DFT results

Task: estimate the GGA-PBEsol result for CoNi2Zn3 [No. 123].
Answer: bulk modulus 178 GPa

Q: What does PET-OMat-S (machine-learned potential) give for Zn7Rh [No. 225]?
A: The bulk modulus is 107 GPa.

Q: What does PET-OMat-S (machine-learned potential) give for Ca2LaSc [No. 99]?
A: The bulk modulus is 23 GPa.

Q: What does GGA-PBEsol give for Na2AsH [No. 107]?
A: The bulk modulus is 20 GPa.